Simulation summary

Task: estimate the optB88-vdW result for ordered K1.5Na0.5N2Cl (space group #8).
Answer: formation energy per atom -1.03 eV per atom

Task: estimate the HSE result for Mn2FeGe (space group #216) (remark: doubtful).
Answer: formation energy per atom 0.16 eV per atom

Q: What does SOGGA give for LaAuAl3 (space group I4mm)?
A: The formation energy per atom is -0.64 eV per atom.

Task: estimate the GGA-PBEsol result for TaTiMo10 (space group #2).
Answer: formation energy per atom -0.11 eV per atom

Q: What does r²SCAN give for yttrium indate (YInO3) (space group #185)?
A: The formation energy per atom is -2.86 eV per atom.

Q: What does r2SCAN+rVV10 give for NaAgIn2S4 (space group #82)?
A: The formation energy per atom is -0.85 eV per atom.

Q: What does r²SCAN give for ScTlGeF6 (space group #149)?
A: The formation energy per atom is -2.95 eV per atom.

Q: What does HSE give for ZrNi2Si2 (space group I4/mmm)?
A: The formation energy per atom is -0.88 eV per atom.

Task: estimate the GGA-PBEsol result for W2RhAg (space group #139).
Answer: formation energy per atom 0.35 eV per atom

Task: estimate the r²SCAN result for LaPdP (space group #109).
Answer: formation energy per atom -1.42 eV per atom

Q: What does r²SCAN give for In2SeBr4 (space group I4/mmm)?
A: The formation energy per atom is -0.56 eV per atom.

Task: estimate the BEEF-vdW result for ZnCdHgAsI3 (space group Pm).
Answer: formation energy per atom -0.49 eV per atom

Task: estimate the mBEEF result for CaLa2Cu (space group #123).
Answer: formation energy per atom -0.08 eV per atom

Q: What does HSE give for HfV4Se10 (space group #164) (remark: doubtful: it includes the strain energy of another functional's geometry)?
A: The formation energy per atom is -0.96 eV per atom.

Q: What does r²SCAN give for Hf2CuIn (space group #123)?
A: The formation energy per atom is -0.16 eV per atom.

Task: estimate the r2SCAN+SOC result for TiZrCGe (space group #187).
Answer: formation energy per atom -0.89 eV per atom